Simulation summary

1. cubic Ge7C [P-43m], neutral Cu in an interstitial position, germanium-rich, 32 atoms/cell: DFT-r2SCAN (remark: doubtful: it includes the strain energy of another functional's geometry) E_f 1.42 eV
2. hexagonal AlSnN2H [P-6m2], neutral antisite Al on the Sn sublattice, 30-atom host supercell, chemical potentials taken from the elemental phases: DFT-PBEsol E_f -0.89 eV
3. trigonal PbGeSi4 [P3m1], neutral missing Si atom (site 1 of 4), 24-atom host supercell, chemical potentials taken from the elemental phases: DFT-PBE E_f 2.02 eV
4. FeB-type HfSi, neutral missing Hf atom, silicon-rich, 32 atoms/cell: PET-OMAD-S (machine-learned potential) E_f 1.60 eV
5. monoclinic Si3C2Ge [C2], neutral antisite C on the Ge sublattice, 36-atom host supercell, chemical potentials taken from the elemental phases: DFT-r2SCAN (remark: doubtful: it includes the strain energy of another functional's geometry) E_f -1.48 eV
6. In6Ga2PAs7 [Pm], neutral As-on-In antisite (site 4 of 6), 32-atom cell, from the pure elements: r2SCAN+D3(BJ)-ATM (remark: doubtful: it includes the strain energy of another functional's geometry) E_f 2.17 eV
7. orthorhombic LiBC5 [Amm2], neutral B self-interstitial, 28-atom host supercell, chemical potentials taken from the elemental phases: DFT-PBE E_f 3.97 eV
8. monoclinic Li3PS2Se2 [C2], neutral missing Se atom, 32-atom host supercell, chemical potentials taken from the elemental phases: DFT-PBEsol E_f 1.22 eV